We ran harmonic transition-state theory on RPBE//rev-vdW-DF2 on the reaction Rh(acac)(CO)2* → Rh(CO)2* + acac* on Rh(111) precovered with 5.1 O per nm² (1.57 nm² cell, acac: acetylacetonate) (remark: the barrier may be too high, as the path starts above the reactants' lowest state; may be too fast, as any rise to the separated fragments isn't counted) and found that its log10 of the reaction probability per collision from the gas (300 °C, if the layer doesn't block it) is -17.7.